First-principles data

DFT (r2SCAN) run on low-density a-InGaZnO4 (ρ = 5.53 g/cm³), Zn atom (neighbours O at 1.90, 1.99, 2.02, 2.21 and 2.36 Å; nearest metal Ga at 2.78 Å), melt-quench model no. 5, without defects (remark: not checked against measurements; a learned potential made the glass) finished: initial-state Zn 1s core-level binding energy shift relative to the Zn average in the defect-free film = 0.05 eV